Computed values

- delta-WN in P-6m2, +1.5% shear strain between [0001] and [1-100]: HSE06 near-Fermi-level density of states (DOS, window half-width ≈ 0.2 eV) 0.426 states/eV per atom, mean magnitude of the group velocity on the Fermi surface 8.421 10⁵ m/s, strain energy 0.814 meV/atom, shearing stress (τ) 1.940 GPa